## amorphous phase of InGaZnO4 (3 K/ps quench), In atom (neighbours O at 2.06, 2.13, 2.14, 2.14 and 2.31 Å; nearest metal Zn at 2.96 Å; 2.16 Å from the defect) at an O vacancy (charge +1; the missing O was bonded to 3 In; nearest metals In at 2.1 Å, In at 2.2 Å, In at 2.3 Å, Zn at 2.9 Å and Ga at 3.4 Å)
HSE06 on r2SCAN geometries results
remark: not checked against measurements; a learned potential made the glass; this method's Ga and In couplings were 30 to 70% too small in two measured radicals; the isotropic part lacks core polarization; this form is never the stable one in HSE06
¹¹⁵In Fermi contact hyperfine coupling: 744 MHz
¹¹⁵In A-tensor principal value (smallest by absolute value): 709 MHz
principal ¹¹⁵In hyperfine coupling constant of intermediate magnitude: 711 MHz
largest-magnitude eigenvalue of the In-115 hyperfine matrix: 812 MHz